Simulation summary

Within HSE06+D3(BJ)//r2SCAN+rVV10, an adsorbed 6-atom Nb cluster on hydroxylated monoclinic-phase HfO2(-111) carrying 2.3 terminal and 2.3 bridging OH per nm² (unreacted with the surface) (remark: the same calculation in r2SCAN+rVV10 missed its lab check; rests on an intact structure that is metastable against reacting with the surface; the program warned about an electronic state; the flat form isn't level) is found to have an E(heaped or upright) − E(flat-lying) of -1.15 eV.
Within r2SCAN+rVV10, Nb_2 cluster on TiN(111) with NH at 100% of the next-layer N sites (unreacted with the surface) (remark: this method missed its lab check; rests on an intact structure that is metastable against reacting with the surface; an idealized termination) is found to have an E(heaped or upright) − E(flat-lying) of 2.43 eV.
a 6-atom iron nucleus on clean WC(0001) (W-terminated) (unreacted with the surface) was studied in RPBE (remark: the same calculation in r2SCAN+rVV10 missed its lab check; a larger cell may hold a lower, longer shape; its magnetic state differs between methods), where its E(heaped or upright) − E(flat-lying) equals 1.17 eV.
a cluster of 3 Sn atoms on a 1L h-BN sheet (unreacted with the surface) was studied in PBEsol (remark: the same calculation in r2SCAN+rVV10 missed its lab check), where its E(heaped or upright) − E(flat-lying) equals 0.03 eV.
a 4-atom Zn cluster on 4H-SiC(0001), with one H on each top Si atom (unreacted with the surface) was studied in HSE06+D3(BJ)//r2SCAN+rVV10 (remark: the same calculation in r2SCAN+rVV10 missed its lab check; a larger cell may hold a lower, longer shape), where its E(heaped or upright) − E(flat-lying) equals -0.17 eV.
Within r2SCAN+rVV10, gold cluster (n = 4) on a monolayer MoTe2 support (unreacted with the surface) (remark: this method missed its lab check; the flat form isn't level) is found to have an E(heaped or upright) − E(flat-lying) of -0.27 eV.
Within r2SCAN+rVV10, the clean MgO(100) surface with an adsorbed Re_4 cluster (unreacted with the surface) (remark: this method missed its lab check) is found to have an E(heaped or upright) − E(flat-lying) of 0.86 eV.
a 4-atom Bi nanocluster on β-Si3N4(10-10) whose surface holds 4.5 NH2 and 4.5 NH per nm² (unreacted with the surface) was studied in rev-vdW-DF2 (remark: the same calculation in r2SCAN+rVV10 missed its lab check), where its E(heaped or upright) − E(flat-lying) equals -1.11 eV.
Re_4 cluster on α-cristobalite SiO2(101) functionalized with F at 4.9 per nm² (unreacted with the surface) was studied in HSE06+D3(BJ)//r2SCAN+rVV10 (remark: the same calculation in r2SCAN+rVV10 missed its lab check; rests on an intact structure that is metastable against reacting with the surface), where its E(heaped or upright) − E(flat-lying) equals -0.09 eV.
the clean GaAs(110) surface with an adsorbed Sn_6 cluster (unreacted with the surface) was studied in PBEsol (remark: the same calculation in r2SCAN+rVV10 missed its lab check; the flat form isn't level), where its E(heaped or upright) − E(flat-lying) equals 0.28 eV.
a 4-atom Cu cluster on θ-TaN(0001), with a full layer of NH in the places of the next N (unreacted with the surface) was studied in PBEsol (remark: the same calculation in r2SCAN+rVV10 missed its lab check; rests on an intact structure that is metastable against reacting with the surface; the flat form may be barely stable, or a saddle; an idealized termination), where its E(heaped or upright) − E(flat-lying) equals -1.63 eV.
Sn_5 cluster on Si(100)-(2×1) with H on both dimer atoms, one apiece (unreacted with the surface) was studied in rev-vdW-DF2 (remark: the same calculation in r2SCAN+rVV10 missed its lab check; rests on an intact structure that is metastable against reacting with the surface; the flat form isn't level), where its E(heaped or upright) − E(flat-lying) equals -0.96 eV.
Within rev-vdW-DF2, a cluster of 5 Nb atoms on pristine, unpassivated wurtzite ZnO(10-10) (unreacted with the surface) (remark: the same calculation in r2SCAN+rVV10 missed its lab check; a larger cell may hold a lower, longer shape; rests on an intact structure that is metastable against reacting with the surface; the flat form isn't level) is found to have an E(heaped or upright) − E(flat-lying) of -0.33 eV.
Within HSE06+D3(BJ)//r2SCAN+rVV10, a 6-atom Pt cluster on bare rutile TiO2(110) (unreacted with the surface) (remark: the same calculation in r2SCAN+rVV10 missed its lab check; the program warned about an electronic state; depends on the slab's thickness) is found to have an E(heaped or upright) − E(flat-lying) of -0.62 eV.
Within RPBE, the clean NiAl(110) surface with an adsorbed Nb_3 cluster (unreacted with the surface) (remark: the same calculation in r2SCAN+rVV10 missed its lab check) is found to have an E(heaped or upright) − E(flat-lying) of 1.78 eV.